We ran PBEsol+SOC on TiNb3C2 [P3m1] and found that its density of electronic states g(E) within roughly 0.2 eV on either side of the Fermi level is 0.752 states/eV per atom.